Computed values

Ba3ZnIn2 (space group Cmmm) / r²SCAN / reflectance at 450 nm 63 % / reflectance at 550 nm 64 % / reflectance at 633 nm 63 % / reflectance at 650 nm 62 %
BaNiZn11 (space group C2/m) / r²SCAN / reflectance at 450 nm 70 % / reflectance at 550 nm 69 % / reflectance at 633 nm 68 % / reflectance at 650 nm 67 %
tetragonal In3AuSr4 (space group P4/mmm, no. 123) / r²SCAN / reflectance at 450 nm 56 % / reflectance at 550 nm 57 % / reflectance at 633 nm 64 % / reflectance at 650 nm 64 %
tetragonal Sn2Ag2Sr (space group P4/nmm, no. 129) / r²SCAN / reflectance at 450 nm 42 % / reflectance at 550 nm 38 % / reflectance at 633 nm 59 % / reflectance at 650 nm 63 %
orthorhombic GaCu2La2 (space group Cmmm, no. 65) / r²SCAN / reflectance at 450 nm 55 % / reflectance at 550 nm 59 % / reflectance at 633 nm 57 % / reflectance at 650 nm 57 %
tetragonal Pd4SrBa2Sb3 (space group P-4m2, no. 115) / r2SCAN+rVV10 / reflectance at 450 nm 38 % / reflectance at 550 nm 37 % / reflectance at 633 nm 44 % / reflectance at 650 nm 45 %
Ca2Ag3Al2 (space group C2/m) / r²SCAN / reflectance at 450 nm 57 % / reflectance at 550 nm 57 % / reflectance at 633 nm 65 % / reflectance at 650 nm 66 %
rhombohedral CoCa (space group R-3m, no. 166) / r2SCAN+rVV10 / reflectance at 450 nm 46 % / reflectance at 550 nm 46 % / reflectance at 633 nm 45 % / reflectance at 650 nm 45 %